K16Na16HfO3(TeO3)15 (P3, #143) by HSE06 => computed band gap E_g 4.07 eV
Li4Pr3Sn4 (Immm) by r2SCAN => formation energy -0.75 eV atom⁻¹